- Ca2 Ga1 In8 (space group P4/mmm, #123), neutral In vacancy (site 2 of 3), 33-atom cell: r2SCAN meta-GGA density of states N(E) averaged over approximately E<sub>F</sub> ± 0.4 eV 0.445 states/eV per atom
- SrAu2Ga (space group P63/mmc): r2SCAN+SOC density of states N(E) averaged over approximately E<sub>F</sub> ± 0.4 eV 0.419 states/eV per atom